DFT results

| Crystal | Symmetry | Case | Functional | Energy of substitution [eV] |
|---|---|---|---|---|
| TiNbO4 | Pmma | Ru substituting for Ti, 1 in 4 | PET-OMat-S (machine-learned potential) | 5.67 |